Computed values

HSE06 predicts that a (010)-oriented Ge₂N₂O surface in #36 (5.8 Å film) has an electron affinity of 4.48 eV. HSE06@PBE predicts that the (110) surface of cubic SrF2 in Fm-3m (10.2 Å film) has an electron affinity of 0.78 eV.